Crystal & Space group & Method & Remark & Formation energy from the elements [eV/atom] \\
\hline
InHO & P$\bar{1}$, #2 & rev-vdW-DF2 & - & -0.80 \\
ordered PtCdSe$_{0.5}$Te$_{1.5}$ & I4/mmm, #139 & HSE06 & doubtful: it includes the strain energy of another functional's geometry & -0.17 \\
SrAuPb$_{2}$Ge & I4mm, #107 & HSE06 & doubtful: it includes the strain energy of another functional's geometry & -0.32 \\
MoPd$_{3}$Si$_{5}$ & P3m1, #156 & r²SCAN+rVV10 & - & -0.07 \\
ordered Sc$_{2}$Te$_{0.25}$S$_{0.75}$ & I4mm, #107 & mBEEF & doubtful: it includes the strain energy of another functional's geometry & -1.12 \\
TiFeN & P4/nmm, #129 & HSE06 & - & -1.17 \\
Ag$_{3}$TlGa$_{2}$S$_{6}$ & I$\bar{4}$, #82 & PET-OMAD-S (machine-learned potential) & - & -0.40 \\
NaCaCoH$_{6}$ & F$\bar{4}$3m, #216 & r2SCAN & - & -0.49 \\